Relaxed structures from a DFT study of SiMe3(NHSiMe3) adsorbed on bare monoclinic HfO2(001)

They can include metastable forms and reference structures, such as a clean host or a free molecule. Learned potentials proposed many of the starting structures, and made any amorphous part.

A slab (C6H19Hf32NO64Si2), relaxed in r2SCAN+rVV10 with the first 24 atoms held:
124
Lattice="10.179 0 0 0 10.3684 0 0 0 34" pbc="T T F"
O 4.043 3.686 5
O 9.132 3.686 5
O 4.043 8.87 5
O 9.132 8.87 5
O 1.29 1.035 5.263
O 6.38 1.035 5.263
O 1.29 6.219 5.263
O 6.38 6.219 5.263
Hf 2.806 4.949 5.895
Hf 7.896 4.949 5.895
Hf 2.806 10.133 5.895
Hf 7.896 10.133 5.895
Hf 0.106 2.399 6.099
Hf 5.196 2.399 6.099
Hf 0.106 7.583 6.099
Hf 5.196 7.583 6.099
O 1.55 3.67 6.667
O 6.64 3.67 6.667
O 1.55 8.854 6.667
O 6.64 8.854 6.667
O 3.633 1.3 6.998
O 8.723 1.3 6.998
O 3.633 6.484 6.998
O 8.723 6.484 6.998
O 3.936 3.972 7.549
O 9.015 3.962 7.608
O 3.929 9.139 7.584
O 9.012 9.162 7.605
O 0.869 1.597 7.992
O 5.968 1.594 7.976
O 0.872 6.778 8.004
O 5.962 6.789 7.985
Hf 2.484 2.801 8.44
Hf 7.557 2.801 8.477
Hf 2.466 8.001 8.477
Hf 7.554 7.993 8.472
Hf 4.777 0.207 8.812
Hf 9.821 0.254 8.832
Hf 4.731 5.421 8.8
Hf 9.844 5.406 8.839
O 1.211 4.129 9.313
O 6.344 4.21 9.261
O 6.333 9.331 9.317
O 1.221 9.375 9.285
O 3.215 1.294 9.697
O 8.274 1.304 9.721
O 3.168 6.479 9.74
O 8.281 6.498 9.742
O 3.614 3.845 10.065
O 3.574 9.008 10.185
O 8.677 9.037 10.231
O 8.694 3.862 10.25
O 5.6 0.998 10.599
O 0.469 1.039 10.707
O 0.437 6.164 10.691
O 5.523 6.19 10.658
Hf 2.085 4.917 11.095
Hf 7.125 4.973 11.079
Hf 2.051 10.114 11.085
Hf 7.158 10.16 11.147
Hf 4.356 2.393 11.361
Hf 4.264 7.513 11.527
Hf 9.41 7.561 11.467
Hf 9.493 2.447 11.555
O 6 3.532 11.844
O 0.786 8.767 11.908
O 5.788 8.88 11.981
O 0.856 3.671 12.084
O 2.872 1.242 12.282
O 8.029 1.265 12.355
O 2.724 6.383 12.392
O 7.827 6.503 12.364
O 3.36 3.84 12.616
O 3.106 9.068 12.843
O 8.214 3.991 13.02
O 8.162 9.158 12.972
O 5.248 1.521 13.182
O 5.077 6.769 13.326
O 0.023 6.741 13.399
O 0.11 1.756 13.504
Hf 1.975 2.622 13.735
Hf 6.588 2.869 13.796
Hf 1.532 8.044 13.834
Hf 6.514 8.059 13.814
Hf 4.089 0.13 13.936
Hf 8.725 5.674 14.046
Hf 9.017 0.355 14.096
Hf 3.683 5.348 14.142
O 5.415 4.213 14.612
O 0.369 9.443 14.622
O 5.479 9.381 14.806
O 2.866 1.242 14.923
O 7.671 1.589 14.942
O 2.205 4.172 14.874
O 7.581 6.838 15.021
O 2.707 6.953 14.968
H 9.637 3.671 15.157
C 9.58 4.33 16.034
H 0.126 5.154 15.985
H 8.771 9.028 16.109
H 8.553 4.658 16.263
H 8.538 1.761 16.59
H 7.341 9.886 16.776
H 2.223 2.513 17.045
C 8.287 9.396 17.024
H 1.417 9.854 17.01
N 9.405 1.669 17.13
Si 10.067 3.209 17.527
H 8.039 8.487 17.579
C 1.718 3.116 17.8
H 2.164 4.112 17.789
Si 9.44 0.149 17.986
C 1.002 9.857 18.02
H 1.031 8.836 18.407
H 1.653 0.097 18.653
H 1.91 2.674 18.782
H 8.167 4.077 18.878
C 9.252 4.035 18.992
H 9.618 5.058 19.119
C 8.799 0.32 19.737
H 7.791 0.742 19.754
H 9.467 3.494 19.916
H 8.764 9.717 20.237
H 9.442 0.97 20.336

A slab (C6H19Hf32NO64Si2), relaxed in r2SCAN+rVV10 with the first 24 atoms held:
124
Lattice="10.179 0 0 0 10.3684 0 0 0 34" pbc="T T F"
O 4.043 3.686 5
O 9.132 3.686 5
O 4.043 8.87 5
O 9.132 8.87 5
O 1.29 1.035 5.263
O 6.38 1.035 5.263
O 1.29 6.219 5.263
O 6.38 6.219 5.263
Hf 2.806 4.949 5.895
Hf 7.896 4.949 5.895
Hf 2.806 10.133 5.895
Hf 7.896 10.133 5.895
Hf 0.106 2.399 6.099
Hf 5.196 2.399 6.099
Hf 0.106 7.583 6.099
Hf 5.196 7.583 6.099
O 1.55 3.67 6.667
O 6.64 3.67 6.667
O 1.55 8.854 6.667
O 6.64 8.854 6.667
O 3.633 1.3 6.998
O 8.723 1.3 6.998
O 3.633 6.484 6.998
O 8.723 6.484 6.998
O 3.925 3.963 7.61
O 9.024 3.971 7.553
O 9.017 9.139 7.586
O 3.923 9.161 7.6
O 0.879 1.593 7.972
O 5.962 1.594 7.988
O 0.875 6.786 7.985
O 5.962 6.776 8.002
Hf 7.572 2.801 8.444
Hf 2.466 2.8 8.477
Hf 2.466 7.992 8.469
Hf 7.552 8.001 8.479
Hf 9.862 0.212 8.809
Hf 4.732 0.253 8.827
Hf 4.756 5.407 8.842
Hf 9.822 5.422 8.801
O 6.299 4.127 9.319
O 1.251 4.204 9.269
O 1.238 9.327 9.316
O 6.303 9.367 9.296
O 3.184 1.3 9.712
O 8.306 1.296 9.694
O 3.192 6.498 9.742
O 8.26 6.481 9.738
O 8.707 3.848 10.075
O 3.587 9.036 10.217
O 8.654 9.01 10.19
O 3.608 3.865 10.255
O 0.516 1.01 10.59
O 5.564 1.049 10.695
O 0.435 6.192 10.66
O 5.533 6.174 10.692
Hf 7.175 4.92 11.099
Hf 2.036 4.973 11.082
Hf 7.135 10.117 11.091
Hf 2.067 10.162 11.132
Hf 9.47 2.405 11.369
Hf 9.347 7.513 11.526
Hf 4.315 7.567 11.47
Hf 4.417 2.456 11.555
O 0.937 3.53 11.868
O 5.851 8.795 11.941
O 0.671 8.907 11.983
O 5.958 3.675 12.099
O 7.987 1.244 12.273
O 2.939 1.276 12.338
O 7.824 6.375 12.392
O 2.736 6.499 12.364
O 8.462 3.84 12.63
O 3.067 9.144 12.92
O 8.178 9.059 12.852
O 3.159 3.983 13.044
O 0.189 1.519 13.192
O 10.173 6.765 13.323
O 5.116 6.731 13.398
O 5.243 1.714 13.469
Hf 7.083 2.606 13.739
Hf 1.555 2.837 13.819
Hf 1.426 8.063 13.797
Hf 9.205 0.111 13.915
Hf 6.606 8.044 13.863
Hf 3.948 0.328 14.041
Hf 8.804 5.338 14.143
Hf 3.632 5.684 14.065
O 0.373 4.201 14.605
O 5.402 9.405 14.68
O 0.41 9.381 14.806
O 7.966 1.207 14.898
O 7.351 4.139 14.913
O 2.694 1.556 14.959
O 2.506 6.892 15.019
O 7.793 6.931 14.959
H 4.207 3.649 15.472
H 5.284 5.101 15.798
C 4.418 4.504 16.132
H 3.527 5.093 16.393
H 6.987 3.362 16.698
H 6.815 10.204 16.839
H 9.299 1.995 16.869
N 6.451 2.923 17.448
H 3.402 1.848 17.53
Si 4.987 3.724 17.795
C 6.76 0.003 17.916
C 9.15 1.964 17.951
H 5.718 10.223 18.217
Si 7.341 1.723 18.346
C 3.642 2.556 18.327
H 9.764 1.155 18.353
H 9.517 2.905 18.368
H 7.359 9.606 18.417
H 2.726 3.099 18.574
H 5.892 5.871 18.631
C 5.142 5.157 18.978
H 4.196 5.69 19.103
H 3.934 1.989 19.213
H 5.456 4.803 19.962
C 7.066 1.999 20.181
H 6.012 1.928 20.463
H 7.431 2.981 20.493
H 7.603 1.245 20.762

A slab (C6H19Hf32NO64Si2), relaxed in r2SCAN+rVV10 with the first 24 atoms held:
124
Lattice="10.179 0 0 0 10.3684 0 0 0 34" pbc="T T F"
O 4.043 3.686 5
O 9.132 3.686 5
O 4.043 8.87 5
O 9.132 8.87 5
O 1.29 1.035 5.263
O 6.38 1.035 5.263
O 1.29 6.219 5.263
O 6.38 6.219 5.263
Hf 2.806 4.949 5.895
Hf 7.896 4.949 5.895
Hf 2.806 10.133 5.895
Hf 7.896 10.133 5.895
Hf 0.106 2.399 6.099
Hf 5.196 2.399 6.099
Hf 0.106 7.583 6.099
Hf 5.196 7.583 6.099
O 1.55 3.67 6.667
O 6.64 3.67 6.667
O 1.55 8.854 6.667
O 6.64 8.854 6.667
O 3.633 1.3 6.998
O 8.723 1.3 6.998
O 3.633 6.484 6.998
O 8.723 6.484 6.998
O 3.936 3.972 7.549
O 9.015 3.962 7.608
O 3.93 9.139 7.584
O 9.012 9.162 7.605
O 0.87 1.597 7.992
O 5.968 1.594 7.976
O 0.872 6.778 8.003
O 5.962 6.789 7.985
Hf 2.484 2.801 8.44
Hf 7.557 2.801 8.477
Hf 2.466 8.001 8.477
Hf 7.554 7.993 8.471
Hf 4.777 0.207 8.812
Hf 9.821 0.254 8.832
Hf 4.731 5.421 8.8
Hf 9.845 5.406 8.839
O 1.211 4.129 9.313
O 6.344 4.21 9.262
O 6.334 9.331 9.317
O 1.222 9.375 9.285
O 3.215 1.294 9.697
O 8.275 1.304 9.721
O 3.168 6.48 9.74
O 8.282 6.499 9.742
O 3.615 3.845 10.065
O 3.575 9.009 10.185
O 8.678 9.038 10.23
O 8.694 3.863 10.25
O 5.601 0.999 10.598
O 0.47 1.039 10.706
O 0.438 6.164 10.69
O 5.524 6.19 10.658
Hf 2.086 4.918 11.095
Hf 7.125 4.972 11.079
Hf 2.052 10.114 11.085
Hf 7.159 10.162 11.147
Hf 4.359 2.394 11.361
Hf 4.266 7.513 11.528
Hf 9.411 7.562 11.466
Hf 9.495 2.448 11.554
O 6.003 3.532 11.845
O 0.788 8.767 11.907
O 5.788 8.882 11.981
O 0.858 3.672 12.084
O 2.874 1.242 12.283
O 8.03 1.268 12.355
O 2.726 6.383 12.393
O 7.828 6.505 12.363
O 3.363 3.841 12.616
O 3.107 9.069 12.844
O 8.216 3.991 13.02
O 8.163 9.16 12.97
O 5.25 1.52 13.182
O 5.079 6.769 13.326
O 0.025 6.74 13.397
O 0.113 1.756 13.501
Hf 1.978 2.621 13.735
Hf 6.593 2.866 13.797
Hf 1.534 8.043 13.833
Hf 6.515 8.061 13.813
Hf 4.092 0.129 13.937
Hf 8.725 5.676 14.045
Hf 9.021 0.356 14.094
Hf 3.686 5.348 14.142
O 5.42 4.212 14.611
O 0.368 9.441 14.619
O 5.482 9.382 14.807
O 2.868 1.241 14.923
O 7.673 1.583 14.945
O 2.209 4.171 14.875
O 7.585 6.844 15.021
O 2.708 6.952 14.968
H 9.642 3.676 15.151
C 9.582 4.334 16.028
H 0.126 5.161 15.979
H 8.797 8.999 16.153
H 8.555 4.659 16.257
H 8.566 1.734 16.603
H 1.51 9.922 16.901
H 7.405 9.855 16.887
N 9.453 1.661 17.113
H 2.248 2.569 17.06
C 8.364 9.372 17.091
Si 10.075 3.215 17.52
H 8.152 8.471 17.672
C 1.723 3.157 17.814
H 2.15 4.162 17.815
C 1.131 9.884 17.924
Si 9.559 0.146 17.976
H 1.192 8.85 18.275
H 1.793 0.114 18.553
H 1.913 2.712 18.796
H 8.138 4.038 18.846
C 9.223 4.019 18.976
H 9.563 5.05 19.11
C 9.023 0.326 19.761
H 8.012 0.733 19.841
H 9.435 3.481 19.902
H 9.694 0.99 20.313
H 9.036 9.727 20.271

A slab (C6H19Hf32NO64Si2), relaxed in r2SCAN+rVV10 with the first 24 atoms held:
124
Lattice="10.179 0 0 0 10.3684 0 0 0 34" pbc="T T F"
O 4.043 3.686 5
O 9.132 3.686 5
O 4.043 8.87 5
O 9.132 8.87 5
O 1.29 1.035 5.263
O 6.38 1.035 5.263
O 1.29 6.219 5.263
O 6.38 6.219 5.263
Hf 2.806 4.949 5.895
Hf 7.896 4.949 5.895
Hf 2.806 10.133 5.895
Hf 7.896 10.133 5.895
Hf 0.106 2.399 6.099
Hf 5.196 2.399 6.099
Hf 0.106 7.583 6.099
Hf 5.196 7.583 6.099
O 1.55 3.67 6.667
O 6.64 3.67 6.667
O 1.55 8.854 6.667
O 6.64 8.854 6.667
O 3.633 1.3 6.998
O 8.723 1.3 6.998
O 3.633 6.484 6.998
O 8.723 6.484 6.998
O 3.925 3.967 7.593
O 9.02 3.968 7.586
O 3.918 9.148 7.612
O 9.017 9.149 7.589
O 0.87 1.605 7.988
O 5.96 1.605 7.996
O 0.873 6.791 7.986
O 5.963 6.787 7.986
Hf 2.461 2.818 8.47
Hf 7.554 2.82 8.466
Hf 2.45 8.009 8.492
Hf 7.56 7.993 8.467
Hf 4.751 0.233 8.822
Hf 9.83 0.239 8.818
Hf 4.737 5.428 8.812
Hf 9.838 5.422 8.814
O 1.234 4.186 9.293
O 6.323 4.193 9.275
O 1.233 9.378 9.306
O 6.327 9.359 9.286
O 3.2 1.316 9.708
O 8.269 1.321 9.728
O 3.201 6.512 9.731
O 8.292 6.503 9.722
O 3.581 3.86 10.209
O 8.676 3.863 10.185
O 8.694 9.048 10.198
O 3.583 9.055 10.265
O 0.438 1.011 10.642
O 0.482 6.211 10.639
O 5.521 0.964 10.683
O 5.549 6.184 10.651
Hf 7.134 4.948 11.098
Hf 2.043 4.954 11.127
Hf 7.129 10.116 11.112
Hf 2.052 10.196 11.137
Hf 4.287 2.359 11.464
Hf 9.384 2.373 11.46
Hf 4.342 7.553 11.482
Hf 9.449 7.579 11.465
O 5.923 3.547 11.899
O 0.785 3.612 11.939
O 5.963 8.715 11.933
O 0.873 8.797 11.975
O 2.703 1.387 12.267
O 7.965 6.419 12.326
O 7.889 1.226 12.354
O 2.868 6.423 12.361
O 3.154 3.911 12.931
O 8.259 3.884 12.877
O 8.299 9.061 12.898
O 3.2 9.184 13.112
O 0.07 1.521 13.268
O 5.138 1.532 13.34
O 0.176 6.73 13.27
O 5.227 6.695 13.298
Hf 1.61 2.712 13.777
Hf 6.683 2.798 13.763
Hf 6.795 7.854 13.779
Hf 1.581 8.061 13.864
Hf 9.15 5.371 14
Hf 9.011 0.242 14.055
Hf 3.934 5.439 14.061
Hf 4.146 0.194 14.341
O 5.593 4.201 14.598
O 0.411 4.101 14.663
O 5.724 9.252 14.677
O 0.321 9.354 14.721
O 2.588 1.345 14.895
O 7.909 6.595 14.942
O 2.719 6.741 14.947
O 7.763 1.522 14.964
H 3.698 3.417 15.351
H 5.77 1.346 16.331
C 3.306 3.655 16.341
H 2.219 3.767 16.341
H 4.004 8.161 16.298
N 4.866 0.932 16.595
H 7.566 10.14 16.611
H 3.76 4.576 16.719
H 7.215 8.41 16.792
H 1.756 0.875 17.255
C 4.048 8.545 17.317
C 7.115 9.389 17.264
Si 3.834 2.179 17.409
H 3.05 8.901 17.588
Si 5.335 9.857 17.605
H 4.258 7.684 17.959
C 2.309 1.343 18.071
H 7.686 9.373 18.195
H 5.746 3.451 18.317
H 1.665 2.103 18.522
C 4.836 3.021 18.749
H 2.51 0.591 18.835
H 4.247 3.857 19.139
C 5.319 10.192 19.454
H 5.121 2.395 19.589
H 6.122 0.497 19.756
H 4.383 0.189 19.874
H 5.528 9.223 19.919

A slab (C6H19Hf32NO64Si2), relaxed in r2SCAN+rVV10 with the first 24 atoms held:
124
Lattice="10.179 0 0 0 10.3684 0 0 0 34" pbc="T T F"
O 4.043 3.686 5
O 9.132 3.686 5
O 4.043 8.87 5
O 9.132 8.87 5
O 1.29 1.035 5.263
O 6.38 1.035 5.263
O 1.29 6.219 5.263
O 6.38 6.219 5.263
Hf 2.806 4.949 5.895
Hf 7.896 4.949 5.895
Hf 2.806 10.133 5.895
Hf 7.896 10.133 5.895
Hf 0.106 2.399 6.099
Hf 5.196 2.399 6.099
Hf 0.106 7.583 6.099
Hf 5.196 7.583 6.099
O 1.55 3.67 6.667
O 6.64 3.67 6.667
O 1.55 8.854 6.667
O 6.64 8.854 6.667
O 3.633 1.3 6.998
O 8.723 1.3 6.998
O 3.633 6.484 6.998
O 8.723 6.484 6.998
O 3.925 3.975 7.599
O 9.018 3.96 7.583
O 3.928 9.152 7.587
O 9.022 9.153 7.564
O 0.878 1.595 7.987
O 5.959 1.595 8.003
O 0.875 6.775 7.972
O 5.959 6.78 7.997
Hf 2.469 2.807 8.473
Hf 7.556 2.813 8.468
Hf 2.474 7.979 8.461
Hf 7.576 7.98 8.455
Hf 4.75 0.22 8.832
Hf 9.833 0.229 8.811
Hf 4.739 5.426 8.831
Hf 9.849 5.405 8.812
O 1.232 4.149 9.307
O 6.309 4.176 9.299
O 6.308 9.323 9.307
O 1.239 9.357 9.28
O 8.266 1.301 9.727
O 3.177 6.465 9.698
O 8.292 6.472 9.705
O 3.184 1.297 9.751
O 8.707 9.027 10.113
O 3.585 3.82 10.209
O 8.656 3.835 10.175
O 3.613 9.024 10.174
O 0.508 6.205 10.607
O 0.441 1.004 10.663
O 5.513 0.967 10.701
O 5.549 6.207 10.714
Hf 7.126 4.923 11.095
Hf 2.078 4.979 11.106
Hf 2.063 10.133 11.082
Hf 7.16 10.107 11.09
Hf 9.506 7.604 11.421
Hf 4.279 2.345 11.504
Hf 9.363 2.355 11.482
Hf 4.387 7.662 11.528
O 5.842 3.572 11.935
O 0.915 8.748 11.918
O 0.669 3.749 11.972
O 5.97 8.825 12.07
O 2.957 6.44 12.311
O 7.972 6.449 12.292
O 7.84 1.217 12.355
O 2.686 1.292 12.394
O 8.402 9.047 12.692
O 8.175 3.898 12.842
O 3.193 9.162 12.826
O 3.085 3.912 12.866
O 10.177 1.61 13.3
O 0.192 6.76 13.272
O 5.1 1.468 13.446
O 5.242 6.912 13.49
Hf 7.057 7.746 13.703
Hf 6.605 2.801 13.826
Hf 1.433 2.911 13.786
Hf 9.207 5.324 13.93
Hf 1.668 8.083 13.889
Hf 8.887 0.221 14.047
Hf 3.988 5.431 13.978
Hf 3.538 0.439 14.134
O 0.316 9.447 14.528
O 5.45 4.168 14.672
O 0.363 4.178 14.811
O 7.835 1.719 14.942
O 7.953 6.435 14.915
O 2.672 6.487 14.902
O 2.515 1.792 15.015
O 7.248 9.349 15.012
H 3.682 8.442 15.537
N 2.967 9.174 15.504
H 5.862 1.434 16.366
H 0.022 7.856 16.39
H 4.569 0.181 16.464
Si 6.892 9.582 16.644
C 5.549 0.498 16.83
H 0.878 0.887 16.826
H 5.577 7.452 16.778
H 1.294 6.789 17.005
C 0.821 7.765 17.128
Si 2.142 9.106 17.083
H 7.274 7.225 17.173
H 9.297 9.691 17.218
C 6.428 7.904 17.299
H 8.536 0.916 17.36
C 8.394 10.215 17.527
C 1.534 0.43 17.564
H 2.382 1.105 17.694
H 5.392 0.714 17.892
H 0.347 7.78 18.116
H 3.697 7.544 18.26
H 6.168 7.947 18.357
C 3.314 8.551 18.435
H 0.998 0.374 18.515
H 4.159 9.22 18.596
H 8.284 10.051 18.603
H 2.741 8.518 19.367
